{"compound": "cubic LiPd7", "space_group": "Fm-3m", "system": "double counting: fixed, bands: r2scan, kelvin: 600", "method": "r2SCAN+DMFT at 600 K with a fixed double counting", "magnetic ions' share of the states at the poorer edge of the gap by DMFT, taken as 0 if there is no gap or a wide band sets it [%]": 0.00}